## wurtzite GaN (space group P63mc), Cd on Ga's site next to Si on Ga's site, charge +1, spin 1/2, about C1 symmetry, nucleus: Ga with 4 N at 1.93 to 1.97 Å, 5.16 Å from the atom with the most spin
DD-PBE0 on HSE06 geometries results
remark: the isotropic part lacks core polarization
A_iso(⁶⁹Ga): -19.5 MHz
axial hyperfine coupling constant b of ⁶⁹Ga (with A∥ = a + 2b): 2.78 MHz